Formula & Case & Functional & Ru-C distance (bond that the reaction breaks) [Å] & Ru-C Mayer bond order (bond that the reaction breaks) & Ru-O distance (bond that the reaction forms) [Å] & Ru-O Mayer bond order (bond that the reaction forms) & Si-C distance (bond that the reaction forms) [Å] & Si-C Mayer bond order (bond that the reaction forms) \\
\hline
intermediate of the gas-phase reaction Ru(C2H5)Cp(CO)2 + Si(O)(OSiH3)2 → Ru(OSi(OSiH3)2(CH2CH3))Cp(CO)2 & singlet, in which the incoming O or N is bound to a CO's carbon; second reactant: a molecular model of a silanone, which is an Si=O; surface modeled: silica & ωB97X-D3(BJ) & 2.52 & 0.25 & 2.95 & 0.00 & 1.85 & 1.02 \\